DFT results

r2SCAN predicts that LaAu2In2 (P4/nmm) has a number of 5s electrons per indium atom in filled states of 1.2, an occupied In 5s band center relative to the Fermi level of -5.81 eV, a number of 5p electrons per indium atom in filled states of 2.3 and an occupied In 5p band center relative to the Fermi level of -2.81 eV.